Computed values

DFT-r2SCAN gives an In atom (bonded to 6 O; 3.39 Å from the defect) at interstitial H (charge +1; as a hydroxyl; nearest metals Ga at 2.4 Å, Zn at 2.4 Å, In at 3.1 Å, Ga at 3.3 Å and Ga at 3.3 Å) in a-InGaZnO<sub>4</sub> (low density, 5.24 g/cc) (remark: such values missed their lab check, which had only other elements; a learned potential made the glass) an indium-115 quadrupolar coupling C_Q of 185 MHz and an EFG asymmetry parameter η of 0.50.